Task: estimate the PBE+D3(BJ) result for beta-germanium nitride (space group P6_3/m, hexagonal) (+1.5% biaxial strain in the (0001) plane) (remark: doubtful: it includes the strain energy of another functional's geometry).
Answer: elastic strain energy 4.016 meV per atom

Task: estimate the hybrid DFT (HSE06) result for HfTi3CrN5 (space group I4mm, tetragonal).
Answer: computed bandgap 0.00 eV

Q: What does DFT (PBEsol) give for CuCs2F4 (space group I4/mmm, tetragonal) (remark: doubtful: it includes the strain energy of another functional's geometry)?
A: The ΔEf is -2.26 eV/atom.

Task: estimate the DFT (PBE) result for ordered Si3.5Ge1.5C2 (space group Imm2, orthorhombic) (+1.5% biaxial strain in the (001) plane).
Answer: DOS near EF (about ±0.4 eV) 0.144 states/eV per atom

Task: estimate the DFT (r2SCAN) result for Mo2WN3 (space group Cmc2_1, orthorhombic).
Answer: longest N–neighbour distance in the first coordination sphere 2.199 Å

Task: estimate the DFT (PBE) result for Nb6SiAs (space group Pm-3, cubic).
Answer: DOS near EF (about ±0.2 eV) 0.976 states/eV per atom

Task: estimate the DFT (r2SCAN) result for NbScCa2O6 (space group P4/mmm, tetragonal).
Answer: unit-cell edge length a 4.004 Å, unit cell dimension c 8.059 Å, mass density 4.037 g/cm3 and average nearest-neighbor distance ⟨dNN⟩ 2.107 Å

Q: What does r²SCAN+rVV10 give for chromium(II) fluoride (space group P2_1/c, monoclinic) (-1.2% biaxial strain in the (100) plane) (remark: without LO-TO splitting)?
A: The maximum zone-center phonon frequency (no LO-TO splitting) is 522 cm^-1.

Task: estimate the PET-OMat-S (machine-learned potential) result for Ni3PdFe2Mn2 (space group P4mm, tetragonal).
Answer: single-crystal elastic constant C44 97.35 GPa

Q: What does SevenNet-l3i5 (machine-learned potential) give for NbTaKNaO6 (space group R3, rhombohedral) (remark: doubtful)?
A: The single-crystal elastic constant C44 is 16.86 GPa, the νH is 0.400, the longitudinal wave speed cL in a polycrystal is 5.668 km/s, the isotropic aggregate VS is 2.313 km/s and the ΘD (elastic) is 330.6 K.

Q: What does DFT (PBE) give for Co3RuSi8 (space group C2/m, monoclinic)?
A: The shortest Ru–neighbor distance in the first coordination shell is 2.440 Å and the longest Ru–neighbour distance in the first coordination sphere is 2.465 Å.

Q: What does PET-OMat-S (machine-learned potential) give for CuMg2 (space group Fddd, orthorhombic) (-2% uniaxial strain along [010])?
A: The elastic strain energy is 1.842 meV per atom and the uniaxial stress σ (positive in tension) is -1.655 GPa.